DFT results

At the PBEsol ΔSCF on r2SCAN geometries level, the germanium-chlorine pair (GeAl–ClO) in α-Al2O3 (R-3c) (charge -2, atom: Cl with 3 Al at 2.11 to 2.22 Å, 1 Ge at 2.65 Å and 3 O at 2.71 to 2.73 Å, part of the defect) (remark: such values missed their lab check, which had only other elements) shows a Cl 2p core-level shift with respect to Cl_O in the +1 charge state of -2.12 eV.